With r2SCAN+rVV10, we obtain for WMo3Se4S4 (space group P3m1) a shear modulus of 38.1 GPa, a Young's modulus of 92.8 GPa, a Poisson ratio of 0.22, a density of 6.56 g/cm³, a hydrostatic bulk modulus of 39.8 GPa and a universal anisotropy index of 4.9.

Calculations on Ag4AuZn3 (space group Pmm2) with DFT-r2SCAN yield a mean Bader charge (Ag) of -0.08 e, a mean Bader charge (Au) of -0.43 e and a mean Bader charge (Zn) of 0.25 e.